[PBEsol ΔSCF on HSE06 geometries] amorphous Al2O3 on amorphous SiO2, Al atom (bonded to 4 O at 1.75 to 1.81 Å; 4.8 Å into the amorphous Al2O3 from the interface) in a stack (remark: atoms' shifts narrowly missed their lab check; one small model of the interface; the frozen core made Al's shifts 12% off in test molecules): ΔE_B(Al 2p) referenced to the average line position inside the a-Al2O3 layer = 0.32 eV, initial-state shift ΔE_B of the Al 2p level relative to its mean in the interior of the amorphous Al2O3 = 0.29 eV, electronic relaxation contribution to the Al 2p BE shift from the average over interior aluminum atoms of the amorphous Al2O3 = 0.03 eV
[HSE06 ΔSCF] amorphous Al2O3 with an amorphous ZrO2 overlayer, Al atom (bonded to 4 O at 1.71 to 1.85 Å; 2.7 Å from the defect's centre; 4.4 Å into the amorphous Al2O3 from the interface) at an O vacancy (charge +2; 5.2 Å into the amorphous Al2O3 from the interface) in a stack (remark: atoms' shifts narrowly missed their lab check; one small model of the interface; includes a wider rearrangement of the stack; the frozen core made Al's shifts 12% off in test molecules): XPS binding-energy shift of Al 2p from the same atom's defect-free value = 1.38 eV
[HSE06 ΔSCF on r2SCAN geometries] α-Al2O3 [R-3c, rhombohedral], platinum-for-aluminum substitution (PtAl), charge +1, atom: Al with 6 O at 1.82 to 2.06 Å, 2.7 Å from the defect (remark: such values missed their lab check, which had only other elements): Al 2p XPS chemical shift relative to the defect-free host = 0.80 eV
[r2SCAN ΔSCF on HSE06 geometries] amorphous HfO2 on amorphous Al2O3, Al atom (bonded to 4 O at 1.81 to 2.04 Å; 1.5 Å from the defect's centre; 1.0 Å into the amorphous Al2O3 from the interface) at an O vacancy (charge 0; 1.0 Å into the amorphous Al2O3 from the interface) in a stack (remark: atoms' shifts narrowly missed their lab check; one small model of the interface; the frozen core made Al's shifts 12% off in test molecules): Al 2p chemical shift from the average binding energy in the bulk-like region of the amorphous Al2O3 in the absence of the defect = -1.03 eV
[r2SCAN ΔSCF] amorphous Al2O3 between Mo(110) electrodes with 6.2 more O per nm², Al atom (bonded to 6 O at 1.88 to 2.02 Å; 3.0 Å into the amorphous Al2O3 from the electrode's outer plane) in a stack (remark: atoms' shifts narrowly missed their lab check; one small model of the interface; the stack has a lower, rebuilt form; the shift's zero is unsure by a few tenths of an eV; the frozen core made Al's shifts 12% off in test molecules): Al 2p core-level shift with respect to the mean binding energy in a-Al2O3 3–5.5 Å from the metal = -0.12 eV
[PBEsol ΔSCF on HSE06 geometries] Al2O3 on 4H-SiC(0001), Al atom (bonded to 4 O at 1.81 to 2.27 Å, 2 C at 2.12 to 2.33 Å and 1 Si at 2.49 Å; 2.3 Å from the defect's centre; 0.8 Å into the amorphous Al2O3 from the interface at the C face (000-1) of 4H-SiC) at a C dangling bond (backed by three Si) (charge -1; 0.9 Å into the 4H-SiC from the interface at the C face (000-1) of 4H-SiC) in a stack (remark: atoms' shifts narrowly missed their lab check; one small model of the interface; the frozen core made Al's shifts 12% off in test molecules): XPS binding-energy shift of Al 2p from the same atom's defect-free value = -0.80 eV, Al 2p chemical shift due to initial-state effects, relative to the same atom in the defect-free system = -0.64 eV, final-state (screening) contribution to the Al 2p binding energy shift relative to the same atom in the defect-free structure = -0.16 eV
[HSE06 ΔSCF] Al2O3 layer on the (0001) surface of Al0.25Ga0.75N, Al atom (bonded to 3 N at 1.86 Å; 2.0 Å from the defect's centre; 6.0 Å into the Al0.25Ga0.75N from the interface at the Ga face (0001) of Al0.25Ga0.75N) at an N vacancy (charge +1; 6.1 Å into the Al0.25Ga0.75N from the interface at the N face (000-1) of Al0.25Ga0.75N) in a stack (remark: atoms' shifts narrowly missed their lab check; one small model of the interface; the glass has partly ordered; the frozen core made Al's shifts 12% off in test molecules): XPS binding-energy shift of Al 2p from the same atom's defect-free value = 0.87 eV
[HSE06 ΔSCF on r2SCAN geometries] wurtzite AlN [P6_3mc, hexagonal], gallium-oxygen pair (GaAl–ON), charge -1, atom: Al with 1 O at 1.76 Å and 3 N at 1.87 to 1.89 Å, 1.8 Å from the defect (remark: such values missed their lab check, which had only other elements): Al 2p XPS chemical shift relative to the defect-free host = -0.28 eV
[r2SCAN ΔSCF] amorphous Al2O3 capacitor with TiN(001) electrodes and 5.2 excess O atoms per nm², Al atom (bonded to 4 O at 1.72 to 1.92 Å; 2.7 Å from the defect's centre; 5.3 Å into the amorphous Al2O3 from the electrode's outer plane) at an O vacancy (3.8 Å into the amorphous Al2O3 from the electrode's outer plane) in a stack (remark: atoms' shifts narrowly missed their lab check; one small model of the interface; the stack has a lower, rebuilt form; the frozen core made Al's shifts 12% off in test molecules): XPS binding-energy shift of Al 2p from the same atom's defect-free value = 0.62 eV
[r2SCAN ΔSCF] W(110)/a-Al2O3/W(110) (+6.2 O/nm²), Al atom (bonded to 3 O at 1.76 to 1.79 Å and 1 W at 2.81 Å; 3.3 Å from the defect's centre; 2.6 Å into the amorphous Al2O3 from the electrode's outer plane) at Cl on O's site (1.8 Å into the amorphous Al2O3 from the electrode's outer plane) in a stack (remark: atoms' shifts narrowly missed their lab check; one small model of the interface; the stack has a lower, rebuilt form; includes a wider rearrangement of the stack; atoms move off their sites; the frozen core made Al's shifts 12% off in test molecules): XPS binding-energy shift of Al 2p from the same atom's defect-free value = -1.49 eV
[r2SCAN ΔSCF on HSE06+D3(BJ) geometries] non-crystalline Al2O3 on (001)-oriented SnO, Al atom (bonded to 4 O at 1.85 to 1.98 Å and 1 Sn at 2.66 Å; 0.6 Å into the amorphous Al2O3 from the interface) in a stack (remark: atoms' shifts narrowly missed their lab check; one small model of the interface; the frozen core made Al's shifts 12% off in test molecules): ΔE_B(Al 2p) referenced to the average line position inside the a-Al2O3 layer = 0.09 eV
[PBEsol ΔSCF on HSE06 geometries] Al2O3 on In0.5Ga0.5As(001) (cation-term.), Al atom (bonded to 4 O at 1.75 to 1.86 Å; 1.1 Å into the amorphous Al2O3 from the interface) in a stack (remark: atoms' shifts narrowly missed their lab check; one small model of the interface; the alloy is an ordered stand-in; the frozen core made Al's shifts 12% off in test molecules): ΔE_B(Al 2p) referenced to the average line position inside the a-Al2O3 layer = -0.12 eV, initial-state shift ΔE_B of the Al 2p level relative to its mean in the interior of the amorphous Al2O3 = 0.12 eV, electronic relaxation contribution to the Al 2p BE shift from the average over interior aluminum atoms of the amorphous Al2O3 = -0.24 eV
[r2SCAN ΔSCF on HSE06 geometries] amorphous InGaZn4O7 with an amorphous Al2O3 overlayer, Al atom (bonded to 6 O at 1.77 to 2.09 Å; 5.2 Å into the amorphous Al2O3 from the interface) in a stack (remark: atoms' shifts narrowly missed their lab check; one small model of the interface; the frozen core made Al's shifts 12% off in test molecules): ΔE_B(Al 2p) referenced to the average line position inside the a-Al2O3 layer = -0.17 eV
[r2SCAN ΔSCF] B4 ZnO, aluminum-magnesium pair (AlZn–MgZn), charge +1, atom: Al with 4 O at 1.79 Å, part of the defect (remark: such values missed their lab check, which had only other elements): Al 2p XPS chemical shift vs. Al on the Zn site (q = +1) = 0.01 eV, initial-state component of the Al 2p XPS chemical shift, referenced to aluminum substituting for zinc in the +1 charge state = 0.00 eV, core-hole screening contribution to the Al 2p binding-energy shift with respect to substitutional Al_Zn with charge +1 = 0.01 eV
[PBEsol ΔSCF on HSE06 geometries] amorphous Al2O3 on (-201) β-Ga2O3, Al atom (bonded to 3 O at 1.75 to 1.77 Å and 1 F at 1.83 Å; bonded to the added F; 0.5 Å into the amorphous Al2O3 from the interface) at an O vacancy with added F (charge +1; 0.9 Å into the amorphous Al2O3 from the interface) in a stack (remark: atoms' shifts narrowly missed their lab check; one small model of the interface; the glass has partly ordered; the frozen core made Al's shifts 12% off in test molecules): Al 2p chemical shift from the average binding energy in the bulk-like region of the amorphous Al2O3 in the absence of the defect = 1.04 eV, Al 2p initial-state shift with respect to the average binding energy in the interior of the amorphous Al2O3 without the defect = 1.08 eV, total minus initial-state Al 2p BE shift, both measured from the mean line inside the amorphous Al2O3 with the defect absent = -0.04 eV
[PBEsol ΔSCF on r2SCAN geometries] InGaZnO4 [P2/m, monoclinic], aluminum-tin pair (AlGa–SnIn), Ga and Zn ordered in rows, charge +1, on the In site with 6 O at 2.17 to 2.23 Å, atom: Al with 5 O at 1.80 to 2.05 Å, part of the defect (remark: such values missed their lab check, which had only other elements): Al 2p XPS chemical shift vs. Al on the Ga site (q = 0) = 0.31 eV
[HSE06 ΔSCF] amorphous Al2O3 on amorphous In3GaZn2O8, Al atom (bonded to 5 O at 1.79 to 1.94 Å; 2.3 Å from the defect's centre; 5.5 Å into the amorphous Al2O3 from the interface) at an O vacancy (charge 0; 4.2 Å into the amorphous Al2O3 from the interface) in a stack (remark: atoms' shifts narrowly missed their lab check; one small model of the interface; the frozen core made Al's shifts 12% off in test molecules): Al 2p chemical shift from the average binding energy in the bulk-like region of the amorphous Al2O3 in the absence of the defect = -0.04 eV
[HSE06 ΔSCF on r2SCAN geometries] beta-Si3N4 [P63/m], Al on Si's site next to interstitial H, charge 0, atom: Al with 4 N at 1.80 to 1.92 Å, part of the defect (remark: such values missed their lab check, which had only other elements): Al 2p XPS chemical shift vs. Al on the Si site (q = -1) = 0.94 eV
[r2SCAN ΔSCF on HSE06+D3(BJ) geometries] a-Al2O3/1L-WSe2 heterostructure, Al atom (bonded to 6 O at 1.84 to 2.07 Å; 5.1 Å into the amorphous Al2O3 from the interface) in a stack (remark: atoms' shifts narrowly missed their lab check; one small model of the interface; the frozen core made Al's shifts 12% off in test molecules): ΔE_B(Al 2p) referenced to the average line position inside the a-Al2O3 layer = 0.19 eV
[HSE06 ΔSCF] epitaxial Al0.25Ga0.75N on GaN(0001) with no misfit strain relaxation, Al atom (bonded to 4 N at 1.90 to 1.91 Å; 3.4 Å from the defect's centre; 1.0 Å into the Al0.25Ga0.75N from the interface at the N face (000-1) of GaN) at interstitial H (charge +1; 0.2 Å into the GaN from the interface at the N face (000-1) of GaN) in a stack (remark: atoms' shifts narrowly missed their lab check; one small model of the interface; the alloy is an ordered stand-in; the frozen core made Al's shifts 12% off in test molecules): XPS binding-energy shift of Al 2p from the same atom's defect-free value = 0.39 eV
[PBEsol ΔSCF on r2SCAN geometries] B3 AlAs, arsenic vacancy (VAs), charge -1, atom: Al with 3 As at 2.48 to 2.68 Å and 1 Al at 2.86 Å, 2.1 Å from the defect (remark: such values missed their lab check, which had only other elements): Al 2p XPS chemical shift relative to the defect-free host = -0.44 eV
[HSE06 ΔSCF on HSE06+D3(BJ) geometries] a-Al2O3/1L-MoS2 heterostructure, Al atom (bonded to 4 O at 1.72 to 1.81 Å; 1.9 Å into the amorphous Al2O3 from the interface) in a stack (remark: atoms' shifts narrowly missed their lab check; one small model of the interface; the frozen core made Al's shifts 12% off in test molecules): ΔE_B(Al 2p) referenced to the average line position inside the a-Al2O3 layer = 0.64 eV
[r2SCAN ΔSCF on HSE06 geometries] Al2O3 on (001) germanium, Al atom (bonded to 5 O at 1.80 to 1.90 Å; 3.2 Å into the amorphous Al2O3 from the interface) in a stack (remark: atoms' shifts narrowly missed their lab check; one small model of the interface; the frozen core made Al's shifts 12% off in test molecules): ΔE_B(Al 2p) referenced to the average line position inside the a-Al2O3 layer = -0.18 eV
[PBEsol ΔSCF on HSE06 geometries] Al2O3/As-terminated GaAs(001), Al atom (bonded to 4 O at 1.74 to 1.79 Å; 4.3 Å into the amorphous Al2O3 from the interface) in a stack (remark: atoms' shifts narrowly missed their lab check; one small model of the interface; the frozen core made Al's shifts 12% off in test molecules): ΔE_B(Al 2p) referenced to the average line position inside the a-Al2O3 layer = -0.59 eV, initial-state shift ΔE_B of the Al 2p level relative to its mean in the interior of the amorphous Al2O3 = -0.54 eV, electronic relaxation contribution to the Al 2p BE shift from the average over interior aluminum atoms of the amorphous Al2O3 = -0.05 eV
[LAK ΔSCF on r2SCAN geometries] amorphous Al2O3 between TaN(001) electrodes with 4.8 more O per nm², Al atom (bonded to 4 O at 1.85 to 1.99 Å; 1.6 Å from the defect's centre; 3.1 Å into the amorphous Al2O3 from the electrode's outer plane) at an O vacancy (2.0 Å into the amorphous Al2O3 from the electrode's outer plane) in a stack (remark: atoms' shifts narrowly missed their lab check; one small model of the interface; the stack has a lower, rebuilt form; a lower structure may be missing; the frozen core made Al's shifts 12% off in test molecules): XPS binding-energy shift of Al 2p from the same atom's defect-free value = -1.30 eV
[HSE06 ΔSCF on r2SCAN geometries] ordered Hf0.5Zr0.5O2 [Pc, monoclinic], aluminum-vacancy pair (AlZr–VO), polar orthorhombic phase, Hf and Zr in alternate (001) planes, charge +1, on the O site with 2 Zr at 2.04 to 2.16 Å and 1 Hf at 2.13 Å, atom: Al with 5 O at 1.82 to 1.95 Å, part of the defect (remark: such values missed their lab check, which had only other elements): Al 2p XPS chemical shift vs. Al on the Hf site (q = -1) = 0.21 eV
[r2SCAN ΔSCF] diamond cubic Si [Fd-3m, cubic], aluminum-carbon pair (Al_Si–C_i), charge -1, atom: Al with 5 Si at 2.43 to 3.09 Å, part of the defect (remark: such values missed their lab check, which had only other elements; one k-point can split like atoms by about 0.3 eV): Al 2p XPS chemical shift vs. Al on the Si site (q = -1) = 0.78 eV, initial-state component of the Al 2p XPS chemical shift, referenced to aluminum substituting for silicon in the -1 charge state = 0.82 eV, core-hole screening contribution to the Al 2p binding-energy shift with respect to substitutional Al_Si with charge -1 = -0.04 eV
[PBEsol ΔSCF on r2SCAN geometries] monoclinic HfO2(001) between Ti3AlC(001) electrodes, Al atom (bonded to 12 Ti at 2.82 to 3.06 Å; 4.1 Å into the electrode from the electrode's outer plane) in a stack (remark: atoms' shifts narrowly missed their lab check; one small model of the interface; the stack's own moments are left out; the frozen core made Al's shifts 12% off in test molecules): ΔBE (Al 2p, vs. electrode-interior mean) = 0.06 eV, Al 2p core-level shift in the initial-state approximation, referenced to the mean line inside the electrode = 0.06 eV, screening part of the Al 2p XPS chemical shift, measured from the mean peak position inside the electrode = 0.00 eV
[HSE06 ΔSCF] amorphous Al2O3 on amorphous InGaZnO4, Al atom (bonded to 3 O at 1.76 to 1.78 Å and 1 N at 1.82 Å; bonded to the added N; 0.5 Å into the amorphous Al2O3 from the interface) at an O vacancy with added NH (charge 0; 1.2 Å into the amorphous InGaZnO4 from the interface) in a stack (remark: atoms' shifts narrowly missed their lab check; one small model of the interface; the frozen core made Al's shifts 12% off in test molecules): Al 2p chemical shift from the average binding energy in the bulk-like region of the amorphous Al2O3 in the absence of the defect = -0.41 eV
[PBEsol ΔSCF on r2SCAN geometries] α-Ge, aluminum-arsenic pair (AlGe–AsGe), at the measured lattice, charge 0, atom: Al with 3 Ge at 2.44 to 2.45 Å and 1 As at 2.48 Å, part of the defect (remark: such values missed their lab check, which had only other elements; one k-point can split like atoms by about 0.3 eV): Al 2p XPS chemical shift vs. Al on the Ge site (q = -1) = 0.56 eV
[r2SCAN ΔSCF] Si2N2O [Cmc21], Al on Si's site next to a vacancy of N, charge 0, atom: Al with 1 O at 1.67 Å and 2 N at 1.78 Å, part of the defect (remark: such values missed their lab check, which had only other elements): Al 2p XPS chemical shift vs. Al on the Si site (q = -1) = 1.69 eV, initial-state component of the Al 2p XPS chemical shift, referenced to aluminum substituting for silicon in the -1 charge state = 1.84 eV, core-hole screening contribution to the Al 2p binding-energy shift with respect to substitutional Al_Si with charge -1 = -0.15 eV
[PBEsol ΔSCF on r2SCAN geometries] rhombohedral LaAlO3, vacancy-vacancy pair (VLa–VO), charge -1, atom: Al with 6 O at 1.86 to 1.95 Å, 3.2 Å from the defect (remark: such values missed their lab check, which had only other elements): Al 2p XPS chemical shift relative to the defect-free host = -0.12 eV